crystal	symmetry	case	functional	remark	result
antiperovskite Co₃CuN(111)	-	outermost layer half a layer of N, subsurface Co₃Cu	r²SCAN	-	work function 5.29 eV
L10 NiCu(100)	-	outermost layer Cu, subsurface Ni	r²SCAN	-	work function 4.73 eV
C₄H₂O₄Pb	P2₁/c	-	r2SCAN+rVV10	-	exfoliation energy 20.1 meV/Å²; exfoliation energy 26 meV/atom; layer ionisation energy 6.27 eV; layer electron affinity 2.65 eV
Rb₂TbYO₄ (rubidium terbium yttrium oxide)	P-3m1	Rb_Tb	r2SCAN with HSE06 band edges	further charges may be stable	emission width at 300 K (electron capture at charge -1) 0.55 eV